First-principles data

When the ligand transfer F* + Al(CH3)3 → CH3* + AlF(CH3)2, which hands CH3 to a top Ga atom (originally bonded to 3 F and 2 O; already with 2 CH3 in place of as many F; already 2.8 Å from its original site) on fluorinated beta-Ga2O3(010), 11.6 F/nm² (1.37 nm² supercell) is calculated with rev-vdW-DF2//r2SCAN+rVV10 (remark: r2SCAN+rVV10 missed its lab check on barriers; a barrierless path may exist; a higher saddle may lie on the way; a lower path may exist; a surface atom is also pulled from its site; other bonds change too; the surface is metastable, as it has a lower form), the max_(i<j) (Ej − Ei) along the reaction path, including desorption is 0.93 eV.